Simulation summary

Crystal; Case; Functional; Remark; Electronic reaction energy ΔE_r [eV]; Reaction free energy at 200 °C with each gas at 1 bar [eV]; Reaction free energy at 300 °C with each gas at 1 bar [eV]; Reaction free energy at 400 °C with each gas at 1 bar [eV]
the reaction 2 Ni(tmeda)Cl2(g) + 7 Al(CH3)3(g) → Ni2Al3(s) + 4 Al(CH3)2Cl(g) + 2 tmeda(g) + 13 CH3(g); tmeda: tetramethylethylenediamine; rev-vdW-DF2; this method missed its lab check, putting depositions too far uphill; 16.66; 8.60; 7.18; 5.79